Simulation summary

Compound  Space group  System  Theory  Remark  Result
rhombohedral HfWC₂  R3̄m  -1% axial strain in the [11̄00] direction  DFT-PBE  -  mean density of states in a window of roughly ±0.2 eV centred on EF 0.279 states/eV per atom; average electron speed at the Fermi level 6.101 10⁵ m/s; ΔE vs. the undeformed cell 1.739 meV atom⁻¹; uniaxial stress (+ tensile, − compressive) -4.863 GPa
tetragonal PbSi₂  I4/mmm  -  DFT-PBEsol  -  mean density of states in a window of roughly ±0.2 eV centred on EF 0.464 states/eV per atom
rhombohedral Ru₂Cu₃  R3̄m  -1% (0001) biaxial strain  LAK  -  mean density of states in a window of roughly ±0.2 eV centred on EF 0.732 states/eV per atom
trigonal ReSSe  P3̄m1  +1% (0001) biaxial strain  r2SCAN+rVV10  -  mean density of states in a window of roughly ±0.2 eV centred on EF 0.659 states/eV per atom
orthorhombic NbMoO₅  Amm2  -  DFT-PBE  -  mean density of states in a window of roughly ±0.2 eV centred on EF 0.257 states/eV per atom; spin polarization around the Fermi energy 25.18 %
tetragonal MgZn₃Sb₂S  P4/mmm  -  AM05  -  mean density of states in a window of roughly ±0.2 eV centred on EF 0.360 states/eV per atom
trigonal GaAlNAs  P3m1  -  DFT-r2SCAN  -  mean density of states in a window of roughly ±0.2 eV centred on EF 0.096 states/eV per atom
orthorhombic PtCoSi₂  Pmn2₁  -  AM05  -  mean density of states in a window of roughly ±0.2 eV centred on EF 0.232 states/eV per atom
monoclinic Si₅Ge₂Sn₃  Cm  -  DFT-r2SCAN  doubtful: the k-mesh, or the interpolation on it, may be too coarse  mean density of states in a window of roughly ±0.2 eV centred on EF 0.055 states/eV per atom
Ge2Ga2Te5  Cm  -  revPBE  -  mean density of states in a window of roughly ±0.2 eV centred on EF 0.302 states/eV per atom
ScTaMo2  P2/m  -  DFT-PBE  -  mean density of states in a window of roughly ±0.2 eV centred on EF 0.965 states/eV per atom; average electron speed at the Fermi level 4.141 10⁵ m/s
hexagonal SrPtSb  P6̄m2  -  DFT-PBE  -  mean density of states in a window of roughly ±0.2 eV centred on EF 0.507 states/eV per atom; average electron speed at the Fermi level 5.980 10⁵ m/s
HfZr2N3  P-3m1  -  AM05  -  mean density of states in a window of roughly ±0.2 eV centred on EF 0.315 states/eV per atom
monoclinic HfVN₂F₂  Pm  shear strain of +1.5% between the [100] and [010] directions  RPBE  -  mean density of states in a window of roughly ±0.2 eV centred on EF 0.384 states/eV per atom; spin polarization around the Fermi energy 100 %; highest spin moment of any atom 1.049 μ_B
ZrNbCN  R3m  -  DFT-PBEsol  -  mean density of states in a window of roughly ±0.2 eV centred on EF 0.330 states/eV per atom; average electron speed at the Fermi level 6.795 10⁵ m/s
In2GaS3  P-3m1  -  DFT-PBEsol  doubtful  mean density of states in a window of roughly ±0.2 eV centred on EF 0.365 states/eV per atom